| formula | symmetry | system | functional | average F–Ga bond length over 2 bonds to the defect F [Å] | net μ_spin [μB] |
|---|---|---|---|---|---|
| wurtzite gallium mononitride | P63mc, no. 186 | pair made of a fluorine interstitial and a tin atom occupying a gallium lattice site, charge state 0, Cs symmetry | r²SCAN | 2.006 | 0 |